Computed values

formula  symmetry  system  method  remark  surface energy [J/m2]  experimental value
RhCo  C2/m  (001) surface, 15.8 Å film  SevenNet-0 (machine-learned potential)  -  1.84  -
In  Im-3m  (110) surface, 5.4 Å film  optB88-vdW  -  0.45  In (phase not stated): mean surface energy = 0.674 J/m² (high temperature, printed temperature unit doubtful)
CoFe  P21/m  (010) surface, 16.0 Å film  PBEsol  doubtful: it includes the strain energy of another functional's geometry  2.91  -
orthorhombic silver(I) sulfate(010)  -  8.5 Å film  LDA  doubtful: it includes the strain energy of another functional's geometry  0.64  -
alpha-LiFeO2-type lithium indate(100)  -  8.7 Å film  PBE  doubtful: it includes the strain energy of another functional's geometry  0.62  -
SnMg2Li(010)  Cm  4.9 Å film  LDA  -  0.69  -
Bi2In2Ni3(001)  C2/m  5.1 Å film  PBE  doubtful: it includes the strain energy of another functional's geometry  0.32  -
VN (vanadium(III) nitride)  P63/mmc  (10-10) surface plane, 4.8 Å film  MACE-MPA-0 (machine-learned potential)  -  1.13  -
TiSi (titanium monosilicide)  Cmmm  (100) surface plane, 5.5 Å film  PET-OMAD-S (machine-learned potential)  -  1.73  -
rock salt calcium monotelluride(001)  Fm-3m  12.6 Å film  WC  doubtful: it includes the strain energy of another functional's geometry  0.38  -
Ni3In2Sb2  Cm  (010) surface, 8.1 Å film  LDA  doubtful: it includes the strain energy of another functional's geometry  1.22  -
TiGeO4(100)  Cmmm  9.6 Å film  MACE-MPA-0 (machine-learned potential)  -  0.64  -